With r²SCAN, we obtain for a Zn dopant on an Al site in ScIn2AlN4 [P3m1] (1 in every 4 substituted) a lattice constant a of 3.464 Å, a c of 10.86 Å, a mean distance between the dopant and its 4 nearest neighbours of 2.128 Å and an atomic volume change ΔΩ/Ω_0 of 0.629 %.

With r²SCAN, we obtain for N substituting for C (next to 3 Cr and 3 Hf) in Hf3CrAl2C2 [P3m1] (1 in 8) a lattice constant a of 3.198 Å, a c of 13.91 Å, a mean distance between the dopant and its 6 nearest neighbours of 2.156 Å and an atomic volume change ΔΩ/Ω_0 of -0.381 %.